DFT results

r²SCAN + transition-state theory with r²SCAN vibrations run on WSi2 [I4/mmm], stoichiometric crystal (remark: this method missed its lab check on diffusion in compounds; uses lower magnetic states in which it wasn't relaxed; may not be converged with the cell's size; a lower path may exist) finished: activation energy for net-transport (non-tracer) diffusion of W in the basal plane at 300 °C = 6.65 eV, lg(D_⊥c/(cm²/s)) of W, net-transport non-tracer diffusivity, T = 100 °C = -88.8, lg(D_⊥c/(cm²/s)) of W, net-transport non-tracer diffusivity, T = 300 °C = -57.5, lg(D_⊥c/(cm²/s)) of W, net-transport non-tracer diffusivity, T = 400 °C = -48.8, pre-exponential factor of the net-transport (non-tracer) diffusion coefficient of W in the basal plane = 8 cm²/s, V_a of basal-plane D_W (net-transport diffusivity, not tracer) = 1.31 atomic volumes